| formula | symmetry | case | functional | remark | substitution energy [eV] |
|---|---|---|---|---|---|
| Ge₅Si | Cm, No. 8 | point defect P_Si, biaxial ε_∥ = +1.5% in (11-20) ({110} in cubic indices), 1/4 substitution | DFT (PBEsol) | doubtful: it includes the strain energy of another functional's geometry | 0.23 |
| Al₂CdO₃S | R-3m, No. 166 | point defect Ag_Cd, substituted fraction x = 1/4 | DFT (r2SCAN) | - | 2.25 |
| ordered Sn₀.₂₅Ge₁.₇₅C | Cm, No. 8 | point defect P_Ge (site 1 of 7), substituted fraction x = 1/21 | r2SCAN+D3(BJ) | doubtful: it includes the strain energy of another functional's geometry | 1.10 |
| C14 CaMg₂ | - | point defect Hf_Ca, substituted fraction x = 1/12 | PET-MAD-S 1.6 (machine-learned potential) | - | 1.81 |